Computed values

With r²SCAN, we obtain for tetragonal Sc-Hf-Al compound Sc12HfAl3 (P4/mmm, No. 123) a Vzz at the Hf nucleus of -4.98 ×10²¹ V/m², a (Vxx − Vyy)/Vzz at the Hf site of 0.00, a Hf quadrupolar coupling constant CQ (absolute value) of 406 MHz and a highest nuclear quadrupole resonance frequency of hafnium of 86.9 MHz. With r²SCAN, we obtain for W2RhPt (Pmm2) an average Bader volume per W atom of 13.7 Å³, an average Bader volume per Rh atom of 15.2 Å³ and an average Bader volume per Pt atom of 17.0 Å³. With r²SCAN, we obtain for LaZr9O20 (P1) a La 5d orbital occupancy per atom of 1.2, a lanthanum 5d band centre (filled states only, valence band top at zero) of -2.78 eV, a La 4f orbital occupancy per atom of 0.2, a lanthanum 4f band centre (filled states only, valence band top at zero) of -1.54 eV, a Zr 4d orbital occupancy per atom of 1.7 and a zirconium 4d band centre (filled states only, valence band top at zero) of -3.18 eV. With r²SCAN+rVV10 shifted to the HSE06 gap, we obtain for monoclinic CsGeI2Br (Cm, No. 8) a calculated absorption onset relative to the band gap of 0.09 eV, an optical absorption edge at 10 μm⁻¹ (direct transitions only) of 1.98 eV, an α_dir(589 nm) of 14 per μm and an ideal solar cell efficiency η (thickness L = 0.5 μm, direct absorption) of 30.4 %.